Crystal; Space group; Case; Method; Remark; Result
monoclinic hafnium(IV) oxide; -; Bi_Hf; r2SCAN with HSE06 band edges; "spin-orbit coupling matters here, and is left out; a charge may not be stable; the host's gap may be too narrow; this method missed its lab check"; "(0/+1) charge transition level above the VBM 1.91 eV; donor ionization energy (0/+1) 3.78 eV; acceptor ionization energy (-1/0) 1.91 eV; (-1/0) charge transition level below the CBM 3.77 eV"
α-trisilicon tetranitride; No. 159; Ti_Si, on the 6c site with 4 N neighbours at a mean 1.74 Å; r2SCAN with HSE06 band edges; "less sure for a partly filled d or f shell; may be too deep; the host's gap may be too narrow; this method missed its lab check"; "acceptor ionization energy (-1/0) 4.18 eV; (-1/0) charge transition level below the CBM 1.95 eV"
zinc-blende carborundum; -; Zn_Si, in its lowest form at each charge; DFT-HSE06; not checked against measurements; "(-2/-1) charge transition level above the VBM 1.34 eV; pressure coefficient of the (-1/-2) transition level relative to the valence band maximum 3 meV/GPa; rate of change with pressure of EC − ET for the (-1/-2) level -5 meV/GPa"
Ru_Mo in free-standing monolayer 2H-MoS₂; -; -; rev-vdW-DF2; such values missed their lab check; "(+1/+2) charge transition level above the VBM -0.15 eV; (+1/+2) charge transition level below the CBM 1.88 eV; vacuum-referenced (+2/+1) charge transition level -6.31 eV; (0/+1) charge transition level above the VBM 0.66 eV; donor ionization energy (0/+1) 1.07 eV; vacuum-referenced (+1/0) charge transition level -5.50 eV"